{"compound": "Ga2AlP2Sb", "space_group": "I-4m2", "system": "at 4.5 GPa", "method": "PET-OMat-S (machine-learned potential)", "mean atomic volume [Å3/atom]": 22.2}
{"compound": "monoclinic Ni2Cl5F3", "space_group": "Cm", "method": "hybrid DFT (HSE06)", "remark": "not the ground state; doubtful", "mean atomic volume [Å3/atom]": 23.8}
{"compound": "Na3LiB2F10", "space_group": "C2/m", "method": "vdW-DF-cx", "mean atomic volume [Å3/atom]": 12.9}
{"compound": "trigonal Na2SrO2", "space_group": "P-3m1", "method": "SevenNet-l3i5 (machine-learned potential)", "mean atomic volume [Å3/atom]": 15.6}
{"compound": "C4O6", "space_group": "P21/c", "method": "rVV10", "mean atomic volume [Å3/atom]": 11.1}
{"compound": "rhombohedral YSc2In2N5", "space_group": "R-3m", "method": "DFT (PBEsol)", "mean atomic volume [Å3/atom]": 12.3}
{"compound": "orthorhombic In3GaAs4", "space_group": "Pmm2", "method": "rev-vdW-DF2", "mean atomic volume [Å3/atom]": 28.0}
{"compound": "monoclinic Cs2Na2MgZnO4", "space_group": "C2", "method": "DFT (LDA)", "mean atomic volume [Å3/atom]": 15.9}